DFT results

Crystal & Space group & System & Theory & Result \\
\hline
CH6BF4N3 & R3m & at 4 GPa & DFT-LDA & electron effective mass 2.34 m_0 \\
Zr4TiSe5 & C2/m & - & GGA-PBEsol & ΔE$_{f}$ -1.2 eV/atom \\
Ta$_{4}$Ru$_{2}$NiAl$_{9}$ & P4mm & - & revTPSS & electronic DOS in a window of about ±0.4 eV centered on the Fermi energy 0.674 states/eV per atom \\
CaPt$_{4}$In$_{2}$Sn & R-3m & - & GGA-PBEsol & average volume per atom 18 Å³/atom \\